Computed values

* Al$_{3}$Ni (Pnma), randomly distributed substitutional Ni on Al sites, 6.2 per 100 lattice sites, or 8% of the Al sites: GGA-PBEsol (remark: the lattice partly rebuilt itself on relaxing; a cell changed shape, which a film might not allow) density of states at the Fermi level 0.35 states/(eV atom)
* TiSi$_{2}$ (Fddd), freestanding (111) thin film (t = 0.87 nm), with a the shortest axis and c the longest, 14 atomic layers, both faces Si-terminated and cut 0.28 Å above the next Si layer: r²SCAN (remark: partly reconstructed from the ideal cut) density of states at the Fermi level 0.497 states/(eV atom)
* CoSi (P2$_{1}$3), freestanding (100) thin film (t = 1.75 nm), 32 atomic layers, both faces Co/Si-terminated and cut 0.87 Å above the next Co/Si layer: PBEsol + non-self-consistent spin-orbit coupling on rescaled r2SCAN geometries (remark: functionals differ widely on its moments) density of states at the Fermi level 0.460 states/(eV atom)
* NiAl (Pm-3m), O atoms randomly occupying interstitial sites, 2.8 per 100 lattice sites: LDA on PBEsol geometries (remark: not fully relaxed) density of states at the Fermi level 0.38 states/(eV atom)